finite-field PBEsol gives those unreacted Ge-H bonds that were held in place (9 per cell) around the step GeH3* → GeH* + H2(g) (at two bonded surface atoms (Ge-GeH3 and Ge-H)) on otherwise hydrogen-terminated Ge(110) surface (1.4 nm² cell) (remark: not checked against measurements; each bond is taken as a local mode) a total stretching-mode intensity I<sub>IR</sub> before the reaction step (surface-normal field) of 113 km/mol.
finite-field PBEsol predicts that those unreacted O-H bonds that were held in place (6 per cell) around the step O-Hf(OMe)3* + H2O → O-Hf(OH)(OMe)2* + MeOH (earlier: Hf(OMe)4 monomer binds at O-H and loses OMe as MeOH) on hydroxylated α-cristobalite SiO<sub>2</sub>(101) (single silanols, 4.9 OH/nm²) (1.6 nm² cell) (remark: not checked against measurements; each bond is taken as a local mode) has a total stretching-mode intensity I<sub>IR</sub> before the reaction step (surface-normal field) of 574 km/mol.